{"formula": "Ti3Sn", "sg": "Pm-3m", "case": "-1.6% biaxial strain in the (001) plane", "xc": "LDA", "remark": "doubtful: the average over energy may be far from the value at the Fermi level itself, and can even change the other way", "density of states within about 0.2 eV of the Fermi energy [states/eV per atom]": 1.386}
{"formula": "NbPt3", "sg": "Pmmn", "case": "-1% biaxial strain in the (100) plane", "xc": "r2SCAN", "density of states within about 0.2 eV of the Fermi energy [states/eV per atom]": 0.560, "ΔE vs. the undeformed cell [meV per atom]": 4.934, "average in-plane stress (σxx + σyy)/2 (tensile > 0) [GPa]": -5.051}
{"formula": "Ti4C2SnPb", "sg": "P2/m", "xc": "r2SCAN", "density of states within about 0.2 eV of the Fermi energy [states/eV per atom]": 0.604}
{"formula": "tetragonal SrGa₆", "sg": "No. 123", "xc": "r2SCAN", "density of states within about 0.2 eV of the Fermi energy [states/eV per atom]": 0.306}
{"formula": "monoclinic Sc₃Ru₂Zn₄", "sg": "No. 12", "xc": "LDA", "density of states within about 0.2 eV of the Fermi energy [states/eV per atom]": 0.504}
{"formula": "monoclinic ZrMo₂Se₄Te₂", "sg": "No. 8", "case": "ε_biax = +3% in the (010) plane", "xc": "LDA", "density of states within about 0.2 eV of the Fermi energy [states/eV per atom]": 0.472}
{"formula": "orthorhombic Ca₂Co₂SiN", "sg": "No. 71", "case": "ε_biax = -1% in the (010) plane", "xc": "MS1", "density of states within about 0.2 eV of the Fermi energy [states/eV per atom]": 0.467}
{"formula": "orthorhombic Ti₃InO", "sg": "No. 63", "case": "P = 3 GPa", "xc": "PBEsol", "density of states within about 0.2 eV of the Fermi energy [states/eV per atom]": 0.589}
{"formula": "hexagonal LaPdGa", "sg": "No. 187", "xc": "r2SCAN", "density of states within about 0.2 eV of the Fermi energy [states/eV per atom]": 0.694, "Fermi-surface average of vF [10⁵ m/s]": 4.996}
{"formula": "MgScIr4", "sg": "F-43m", "case": "on the lattice of MgYIr4", "xc": "HSE12s", "density of states within about 0.2 eV of the Fermi energy [states/eV per atom]": 0.681}
{"formula": "IrCo2NiGa4", "sg": "R-3m", "xc": "r2SCAN", "density of states within about 0.2 eV of the Fermi energy [states/eV per atom]": 0.245, "degree of spin polarisation around EF [%]": 11.74, "VRH shear modulus G [GPa]": 77.55, "E_Hill [GPa]": 203.8, "C11 [GPa]": 297.5, "C12 [GPa]": 129.2}
{"formula": "trigonal ZrCr₃Al₂C₂", "sg": "No. 156", "xc": "LDA", "density of states within about 0.2 eV of the Fermi energy [states/eV per atom]": 0.644}
{"formula": "Ag2CuIn2", "sg": "C2/m", "xc": "AM05", "density of states within about 0.2 eV of the Fermi energy [states/eV per atom]": 0.293}
{"formula": "monoclinic InNbS₃", "sg": "No. 11", "xc": "MS0", "density of states within about 0.2 eV of the Fermi energy [states/eV per atom]": 0.195}
{"formula": "tetragonal LaFeSi", "sg": "No. 129", "case": "ε_biax = -1.5% in the (100) plane", "xc": "MN15-L", "density of states within about 0.2 eV of the Fermi energy [states/eV per atom]": 0.889}
{"formula": "tetragonal CoAu₇Si₂", "sg": "No. 139", "case": "using the CoPt₇Si₂ cell parameters", "xc": "PBEsol+SOC", "remark": "doubtful", "density of states within about 0.2 eV of the Fermi energy [states/eV per atom]": 0.770}
{"formula": "orthorhombic Ti₅Nb", "sg": "No. 38", "xc": "BLYP", "density of states within about 0.2 eV of the Fermi energy [states/eV per atom]": 1.343}
{"formula": "tetragonal triuranium silicide", "case": "+3.6% (100) biaxial strain, out-of-plane dimension fixed", "xc": "r2SCAN", "density of states within about 0.2 eV of the Fermi energy [states/eV per atom]": 2.038, "ΔE vs. the undeformed cell [meV per atom]": 50.73, "average in-plane stress (σxx + σyy)/2 (tensile > 0) [GPa]": 10.86}
{"formula": "HfNb2Si3Ge3", "sg": "C2", "xc": "PBEsol", "density of states within about 0.2 eV of the Fermi energy [states/eV per atom]": 0.237}
{"formula": "tetragonal LaFeGa₅", "sg": "No. 123", "xc": "PBEsol", "remark": "not the ground state; doubtful", "density of states within about 0.2 eV of the Fermi energy [states/eV per atom]": 0.465}
{"formula": "monoclinic Ca₂Pd₂Sn₃Pb", "sg": "No. 8", "case": "using the Ca₂Pd₂Sn₃Ge cell parameters", "xc": "r2SCAN", "density of states within about 0.2 eV of the Fermi energy [states/eV per atom]": 0.334}
{"formula": "orthorhombic Sr₄Ag₃Sn", "sg": "No. 25", "case": "ε_biax = +3% in the (001) plane", "xc": "TM", "density of states within about 0.2 eV of the Fermi energy [states/eV per atom]": 0.743}
{"formula": "cubic PtCuGaAl", "sg": "No. 216", "xc": "SCAN", "density of states within about 0.2 eV of the Fermi energy [states/eV per atom]": 0.203, "Fermi-surface average of vF [10⁵ m/s]": 12.21}
{"formula": "orthorhombic Nb₃GaN", "sg": "No. 63", "case": "ε_biax = -1.6% in the (001) plane", "xc": "HSE06", "density of states within about 0.2 eV of the Fermi energy [states/eV per atom]": 0.399, "ΔE vs. the undeformed cell [meV per atom]": 9.728, "average in-plane stress (σxx + σyy)/2 (tensile > 0) [GPa]": -6.941}
{"formula": "orthorhombic VMo₅", "sg": "No. 65", "xc": "LDA", "density of states within about 0.2 eV of the Fermi energy [states/eV per atom]": 0.559}
{"formula": "tetragonal Sc₄Fe", "sg": "No. 87", "xc": "r2SCAN", "density of states within about 0.2 eV of the Fermi energy [states/eV per atom]": 0.856}
{"formula": "Zr8W", "sg": "I4/mmm", "case": "-0.5% biaxial strain in the (001) plane", "xc": "HSE06", "density of states within about 0.2 eV of the Fermi energy [states/eV per atom]": 1.305}
{"formula": "Mn3IrCu2Al3", "sg": "P-62m", "case": "at 12 GPa", "xc": "r2SCAN", "density of states within about 0.2 eV of the Fermi energy [states/eV per atom]": 0.414, "degree of spin polarisation around EF [%]": -36.00, "maximum local spin moment [μ_B]": 3.600}
{"formula": "trigonal HfMoS₃Te", "sg": "No. 156", "case": "using the HfZrS₃Te cell parameters", "xc": "LDA", "remark": "doubtful: the average over energy may be far from the value at the Fermi level itself, and can even change the other way", "density of states within about 0.2 eV of the Fermi energy [states/eV per atom]": 0.593}
{"formula": "cubic NbVBr₆", "sg": "No. 225", "case": "P = 1 GPa", "xc": "PBEsol", "density of states within about 0.2 eV of the Fermi energy [states/eV per atom]": 0.640, "degree of spin polarisation around EF [%]": -27.59, "maximum local spin moment [μ_B]": 2.227}
{"formula": "hexagonal calcium iridate", "sg": "No. 182", "xc": "LDA", "density of states within about 0.2 eV of the Fermi energy [states/eV per atom]": 0.533}
{"formula": "RuAg2Cu3", "sg": "P3m1", "case": "+1.2% biaxial strain in the (0001) plane", "xc": "r²SCAN-L", "density of states within about 0.2 eV of the Fermi energy [states/eV per atom]": 0.535, "degree of spin polarisation around EF [%]": 4.35}